DFT results

r²SCAN+U run on Ba1 O17 V10 (space group No. 15) finished: Pugh's ratio B/G = 1.96, compressional wave velocity = 7.66 km/s, speed of sound (transverse waves) = 4.22 km/s, average sound velocity = 4.71 km/s, Debye temperature = 633 K, minimum phonon thermal conductivity = 1.8 W m-1 K-1
r²SCAN run on O5 Rb4 Rh1 (space group No. 79) finished: cell volume per atom = 19.8 Å^3/atom
r²SCAN+rVV10 run on C₃H₁₂B₅NO₁₀ (space group No. 2) finished: mean Bader atomic volume of carbon = 9.9 Å³, mean Bader atomic volume of hydrogen = 3.8 Å³, mean Bader atomic volume of boron = 1.5 Å³, mean Bader atomic volume of oxygen = 17.0 Å³, mean Bader atomic volume of nitrogen = 12.7 Å³
r²SCAN+rVV10 run on Bi (space group No. 229) finished: free-carrier plasma energy without interband screening = 10.57 eV, lowest plasmon energy ħω_pl = 15.49 eV, LSPR quality factor −ε′/ε″ (λ = 633 nm) = 1.4, αs (opaque sample) = 16 %, visible light transmittance of a 10 nm film = 18 %, mean interband ε″ (800–2500 nm) = 19